DFT results

NbSi2 (P6222), Co migration by the interstitial mechanism by PBEsol on r²SCAN geometries → transition-state cobalt magnetic moment 0 Bohr magnetons
Ru (P6₃/mmc), solute element Co at the (0001)-oriented free surface, unreconstructed, with the A step (close-packed, with a square microfacet), on the vicinal (01-19) surface with terraces 10.5 Å wide on average, between A and B steps in turn, one Co per 8.1 Å of step, with Co attached to the step as an adatom by RPBE on rescaled PBEsol geometries → Co magnetic moment 1.7 Bohr magnetons